{"formula": "C interstitial near the SiO₂/4H-SiC(11-20) interface", "case": "0.7 Å into the amorphous SiO2 from interface 2, bonded to 1 C + 1 O at charge +2, bonded to 1 O + 2 Si at charge -2", "xc": "DFT-HSE06", "remark": "one site in one model; the defect moves or rebonds away from this site; its depth differs with its charge", "net spin moment of the cell at charge -2 [μB]": 0.00, "shortest bond length of the C atom, to O, charge state -2 [Å]": 1.208, "IAO charge of the C atom, charge state -2 [e]": -0.12}